Q: What does r2SCAN+U+rVV10 give for C4H6CoO6 in P21/c?
A: The electron mass 21° off the [101̄] direction is 48 m_e.